[DFT-r2SCAN] Mn₃B(131) surface [Cmcm, #63]: work function Φ = 4.26 eV